DFT results

When NaLa8H8S6 (No. 160) is calculated with r²SCAN, the decomposition energy ΔE_d (compound minus competing phases) is 19 meV atom⁻¹ and the D(E_F) is 0.11 per eV per atom.

When ordered Ta0.5Nb0.5C (No. 194) is calculated with r²SCAN, the decomposition energy ΔE_d (compound minus competing phases) is -12 meV atom⁻¹ and the D(E_F) is 0.17 per eV per atom.